DFT results

cyclo[CH2CH2CHCHCH] adsorbed on Rh(211) by optB88-vdW//rev-vdW-DF2 (remark: the same calculation in rev-vdW-DF2 missed its lab check) => E_f (vs. CH4(g), H2(g)) 3.12 eV